Simulation summary

InZr2C(010) surface (Cmcm) by r²SCAN -> surface energy 1.0 J/m²
Hf5Sb3As(10-10) surface (P63/mcm) by r²SCAN -> surface energy 1.2 J/m²
CdMg2Sb2(101) surface (Ibca) by r²SCAN -> surface energy 0.5 J/m²
BeCaI4(012) surface (P21/c) by r2SCAN+rVV10 -> surface energy 0.2 J/m²
AlInCd4Mg12Tl2Se18(001) surface (Pm) by r²SCAN -> surface energy 0.2 J/m²
AlZn2Zr(221) surface (P4/mmm) by PBEsol -> surface energy 2.0 J/m²
AlCuPt4(111) surface (Cmmm) by PBEsol -> surface energy 2.1 J/m²
ThSi (I41/amd), (114) surface by r2SCAN+rVV10 -> surface energy 1.4 J/m²
AlScMgCa2SiS8(12-1) surface (P21/m) by r²SCAN -> surface energy 0.7 J/m²
Sr2BaGeO5(100) surface (I4/mcm) by r²SCAN -> surface energy 1.0 J/m²
TiNbO3 (R-3), (10-11) surface by r²SCAN -> surface energy 1.4 J/m²
Ga2Zn7Pt7Ni2(010) surface (Cmmm), without spin polarization by r²SCAN -> surface energy 1.6 J/m²
OsRuWMg(331) surface (F-43m) by r²SCAN -> surface energy 3.0 J/m²
VAsO4(201) surface (Cmcm) by r²SCAN -> surface energy 0.4 J/m²
Re5WZr3(112) surface (Cmcm) by r²SCAN -> surface energy 3.1 J/m²
CsXe34I (P-6m2), (21-31) surface by r2SCAN+rVV10 -> surface energy 0.1 J/m²